Task: estimate the GW (G0W0 from r2SCAN) result for AgC₂MgO₆ in P-1.
Answer: computed direct band gap 2.44 eV, quasiparticle renormalization factor Z at the VBM 0.70 and renormalisation factor Z at the conduction-band minimum 0.70

Task: estimate the HSE06 result for BaAg2SiTe3Se in Cm.
Answer: computed direct band gap 0.95 eV, computed band gap in the presence of spin-orbit coupling 0.96 eV and computed min. direct gap (incl. SOC) 0.96 eV

Task: estimate the HSE06 result for CmWN₃ in Ama2.
Answer: computed direct band gap 2.44 eV and computed band gap in the presence of spin-orbit coupling 2.19 eV

Q: What does GW (G0W0 from HSE06) give for ordered Mg₀.₂Hg₀.₈Se in I-4m2?
A: The computed direct band gap is 0.56 eV, the quasiparticle renormalization factor Z at the VBM is 0.72 and the renormalisation factor Z at the conduction-band minimum is 0.75.